Computed values

## amorphous InGaZnO4 quenched at 3 K/ps, O atom (bonded to 4 In; to 4 In and 1 Zn without the defect; 2.56 Å from the defect) at an O vacancy holding two H (charge +2; as one H on metal and a hydroxyl; the missing O was bonded to 2 In and 1 Ga; nearest metals Ga at 1.9 Å, In at 2.0 Å, In at 2.3 Å, Ga at 3.3 Å and Zn at 3.6 Å)
LAK on r²SCAN geometries results
remark: such values missed their lab check; a learned potential made the glass; the sign means little, as η is near 1
NQCC C_Q for ¹⁷O: 3.04 MHz